B migration along the Si¹⁺–Si³⁺–O path at the Si(001)/SiO2 interface in charge state +1 (model A, entry 6, Si–Si bond length 2.38 Å, Si–O–Si bond angle 134°) by HSE → formation energy (references: atom in bulk crystalline Si, host with the same charge) 1.94 eV, reaction energy of the hop 0.170 eV, energy barrier for the hop 1.01 eV
F hopping along Si³⁺-O-Si⁴⁺ at a Si(111)/SiO2 interface, model B (across 22: Si-O-Si 137°) at -2.4% strain with charge -1 by HSE → formation energy (references: atom in bulk crystalline Si, host with the same charge) -2.09 eV